Computed values

Q: What does BEEF-vdW give for V<sub>O</sub><sup>×</sup> in SrB<sub>2</sub>NbO<sub>6</sub> (R-3) (30-atom supercell, referenced to the pure elements) (remark: doubtful: it includes the strain energy of another functional's geometry)?
A: The ΔE<sub>f</sub> is 5.19 eV.

Q: What does r²SCAN give for Si<sub>i</sub><sup>×</sup> in La<sub>2</sub>Ru<sub>5</sub>Si<sub>4</sub> (Fmmm) (33-atom supercell, referenced to the pure elements)?
A: The ΔE<sub>f</sub> is 1.85 eV.

Q: What does SevenNet-0 (machine-learned potential) give for V<sub>Nb</sub><sup>×</sup> (site 5 of 5) in TaNb<sub>14</sub>Mo (P4/mmm) (32-atom supercell, referenced to the pure elements)?
A: The ΔE<sub>f</sub> is 2.73 eV.

Q: What does GGA-PBEsol give for P<sub>Ga</sub><sup>×</sup> (site 3 of 8) in Ga<sub>8</sub>P<sub>5</sub>As<sub>3</sub> (P3m1) (48-atom supercell, referenced to the pure elements)?
A: The ΔE<sub>f</sub> is 2.38 eV.

Q: What does r2SCAN+D3(BJ)-ATM give for V<sub>Se</sub><sup>×</sup> (next to 1 In) in YInSe<sub>3</sub> (P3m1) (35-atom supercell, referenced to the pure elements) (remark: doubtful: it includes the strain energy of another functional's geometry)?
A: The ΔE<sub>f</sub> is 2.19 eV.

Task: estimate the MACE-MPA-0 (machine-learned potential) result for a neutral Cu-on-Ni antisite in BaNiCu2 (R3m) (32-atom cell, from the pure elements).
Answer: ΔE<sub>f</sub> -0.01 eV

Q: What does HSE give for a neutral Sc vacancy in Sc2IrNi3 (R-3m) (24-atom cell, from the pure elements) (remark: doubtful: it includes the strain energy of another functional's geometry)?
A: The ΔE<sub>f</sub> is 2.53 eV.

Task: estimate the optPBE-vdW result for H<sub>i</sub><sup>×</sup> in ScCoZn (P31m) (27-atom supercell, referenced to the pure elements) (remark: doubtful: it includes the strain energy of another functional's geometry).
Answer: ΔE<sub>f</sub> -0.35 eV

Q: What does HSE give for a neutral Na vacancy in NaLiBe2P2 (P-3m1) (54-atom cell, from the pure elements) (remark: doubtful: it includes the strain energy of another functional's geometry)?
A: The ΔE<sub>f</sub> is 2.64 eV.

Q: What does r2SCAN+SOC give for Zr<sub>Sc</sub><sup>×</sup> in Sc<sub>2</sub>ZrAl<sub>5</sub> (I4/mmm) (32-atom supercell, referenced to the pure elements) (remark: doubtful: it includes the strain energy of another functional's geometry)?
A: The ΔE<sub>f</sub> is -0.04 eV.

Task: estimate the r2SCAN+rVV10 result for Mn<sub>i</sub><sup>×</sup> in Cs<sub>2</sub>SrMnBr<sub>6</sub> (P-3m1) (30-atom supercell, referenced to the pure elements) (remark: doubtful: it includes the strain energy of another functional's geometry).
Answer: ΔE<sub>f</sub> 2.63 eV

Task: estimate the HSE result for N<sub>i</sub><sup>×</sup> in YWN<sub>3</sub> (Pmc2<sub>1</sub>) (30-atom supercell, referenced to the pure elements) (remark: doubtful: it includes the strain energy of another functional's geometry).
Answer: ΔE<sub>f</sub> 2.97 eV